First-principles data

Compound  Symmetry  Case  Theory  Remark  Result
isolated neutral Al–In diatomic system  -  lowest-lying state found, classical elastic scattering, repulsive part of the interaction, vs. relative kinetic energy  scalar-relativistic CCSD(T)  not checked against measurements  momentum-transfer cross section (at 100 eV) 3.78 Å²; momentum-transfer cross section (at 300 eV) 2.31 Å²; momentum-transfer cross section (at 1000 eV) 1.15 Å²; momentum-transfer cross section (at 3000 eV) 0.550 Å²
the gas-phase protolysis SnCl4 + HCOOH → Sn(HCOO)Cl3 + HCl  -  -  transition-state theory with Eckart tunneling on PW6B95-D3(BJ)//ωB97X-D3(BJ)  the same calculation in ωB97M-V missed its lab check on rates  log10 of the rate constant in cm³ molecule⁻¹ s⁻¹ (100 °C, high-pressure limit) -21.3; log10 of the rate constant in cm³ molecule⁻¹ s⁻¹ (200 °C, high-pressure limit) -19.7; log10 of the rate constant in cm³ molecule⁻¹ s⁻¹ (300 °C, high-pressure limit) -18.7; log10 of the rate constant in cm³ molecule⁻¹ s⁻¹ (400 °C, high-pressure limit) -17.9
perovskite SrTiO3 with 3 Ba for Sr in 4 formula units  -  lowest arrangement found, stress-free, space group Pm, pseudocubic axes a ≤ b ≤ c  PBEsol on r2SCAN+rVV10 geometries  not checked against measurements; a lower form of the perovskite cell exists  mean Born effective charge of Ba along a 2.77 e; mean Born effective charge of Ba along b 2.79 e; mean Born effective charge of Ba along c 2.79 e; mean Born effective charge of Sr along a 2.61 e; mean Born effective charge of Sr along b 2.60 e; mean Born effective charge of Sr along c 2.60 e
amorphous InGaZnO4 (cooled at 270 K/ps)  -  In atom (bonded to 6 O; 2.25 Å from the defect) at an O vacancy (charge 0; the missing O was bonded to 1 In, 1 Ga and 2 Zn; nearest metals Ga at 1.5 Å, Zn at 1.8 Å, In at 2.3 Å, Zn at 2.6 Å and Ga at 3.4 Å)  HSE06 on r2SCAN geometries  such values missed their lab check, which had only other elements; a learned potential made the glass; the structure isn't a minimum in HSE06; includes a lasting rearrangement of the glass  quadrupole coupling C_Q of ¹¹⁵In 375 MHz
Cl-saturated Si(111) (one Cl bonded to each top Si atom) after 10.4 Cl per nm² has been adsorbed  -  removal of one surface atom as SiCl4(g), simulation cell with a 1.15 nm² cross-section parallel to the surface  HSE06//r2SCAN+rVV10  not checked against measurements; a rebuilt layer, which a real surface needn't reach; an upper bound  removal energy (at the easiest site found, with any ligands taken from the surface) 3.27 eV
adsorbed layer of CHC on Si-terminated C54-TiSi₂(111)  -  1.36 nm² of surface per periodic cell  RPBE//rev-vdW-DF2  not checked against measurements; the surface itself rearranges; a forced packing, past saturation  mean formation energy per adsorbate (12.5 per nm², against CH4(g) and H2(g)) 4.44 eV
gaseous SiCl3(NEt2)  -  -  PBE0-D3(BJ)  -  dipole moment 2.83 D; HOMO energy -7.08 eV; calculated HOMO-LUMO gap 6.76 eV; zero-point energy 382.6 kJ/mol; standard entropy at 298 K 466 J/(mol K); harmonic wavenumber of the strongest infrared band 581 cm-1
GaMe3 adsorbed on bare α-MoO3(010)  -  coverage 0.77 per nm², reacted: split into GaCH3 (on O) and C2H6 (unbound), 2 Ga-C bonds opened and 1 C-C bond formed  r2SCAN+rVV10  not checked against measurements; electrons probably enter the slab's conduction band, so it's sensitive to the cell and method; other products may be lower  reactive adsorption energy from the gas (negative if exothermic) -2.10 eV
interface-adjacent O vacancy for o-Hf₀.₅Zr₀.₅O₂(100) on a-SiO₂  -  orthorhombic Hf₀.₅Zr₀.₅O₂ side, distance to interface 1 = 0.7 Å  HISS  one site in one model; shallow levels aren't counted  stable charge with the Fermi level at the VBM of orthorhombic Hf0.5Zr0.5O2 2 e; stable charge with the Fermi level at the CBM of orthorhombic Hf0.5Zr0.5O2 0.00 e
SiFI₃* → SiFI₂* + I* step on the Si-terminated IrSi(011) slab (axes b < a < c)  -  -  RPBE//rev-vdW-DF2  not checked against measurements  reaction energy (each species adsorbed separately) -1.85 eV
NiTaP  Pnma  structure optimized with r2SCAN, axes chosen so that c > a > b  r2SCAN + Boltzmann transport with a constant mean free path  this method missed its lab check; the bands' parts of the mean Hall coefficient nearly cancel, so unequal scattering could change even its sign  ordinary weak-field Hall coefficient at 295 K (negative if electron-like) (field along a) 19.6 ×10⁻¹⁰ m³/C; ordinary weak-field Hall coefficient at 295 K (negative if electron-like) (field along b) 33.3 ×10⁻¹⁰ m³/C; ordinary weak-field Hall coefficient at 295 K (negative if electron-like) (field along c) -14.8 ×10⁻¹⁰ m³/C; ordinary weak-field Hall coefficient at 295 K (negative if electron-like) (averaged over directions) 12.7 ×10⁻¹⁰ m³/C
CF₂C(O)OH⁻ formation by gas-phase elimination of atomic F from CF₃COOH⁻  -  parent molecule: trifluoroacetic acid  ωB97M-V//ωB97X-D3(BJ)  not checked against measurements; the ion is at best metastable  dissociation energy at 0 K 3.26 eV
O-precovered Mo(110) (10.7 O per nm²) with adsorbed HF  -  1.12 nm² of surface per periodic cell  RPBE//rev-vdW-DF2  the same calculation in rev-vdW-DF2 missed its lab check on clean surfaces; the layer has a lower arrangement that the search missed  adsorption energy (negative if bound) -0.04 eV; change in adsorption energy from the clean surface (positive if weaker) 0.01 eV
Ca₂ZrO₄ (Ruddlesden-Popper)  -  Pbca, epitaxial (001) film, biaxial strain 0%  DFT (PBEsol)  not checked against measurements  lowest zone-center optical phonon (28-atom cell, no LO-TO splitting) 81 cm-1; highest zone-center optical phonon (28-atom cell, no LO-TO splitting) 726 cm-1
amorphous HfO₂ with 6.7 OH/nm²  -  reaction O-H* + Hf(NMe2)4 → O-Hf(NMe2)3* + HNMe2 (Hf(NMe2)4 = tetrakis(dimethylamido)hafnium) at a full inhibitor layer of 3-hexyne (bound by hexyne + H* → C6H11*; 2.5 per nm²), less one molecule per cell,, surface cell area 1.19 nm², p = 10 Pa  transition-state theory on r2SCAN+rVV10  not checked against measurements; one patch of a glass that a learned potential made; with estimated vibrations  Arrhenius activation energy of the reaction from the adsorbed state (250 °C) 0.18 eV; log10 of the prefactor of the reaction from the adsorbed state in s⁻¹ (250 °C) 8.1; log10 of the rate constant of the reaction from the adsorbed state in s⁻¹ (250 °C) 6.4; log10 of the reverse rate constant in s⁻¹ (250 °C) 5.2; log10 of the reaction probability per collision (250 °C) -3.9
amorphous multicomponent oxide with In, Ga and Zn cations in a mole ratio of 1:2:1  -  O atom (bonded to 2 In and 1 Ga; 3.17 Å from the defect) at interstitial H (charge -1; as a hydroxyl; nearest metals Ga at 2.4 Å, In at 2.5 Å, Ga at 3.0 Å, In at 3.3 Å and Ga at 3.3 Å)  r2SCAN meta-GGA  such values missed their lab check; a learned potential made the glass; metals trap two of the electrons, and in HSE06 such forms are almost never as stable as charge +1; includes a lasting rearrangement of the glass  quadrupole coupling C_Q of ¹⁷O 5.04 MHz; field-gradient asymmetry η 0.64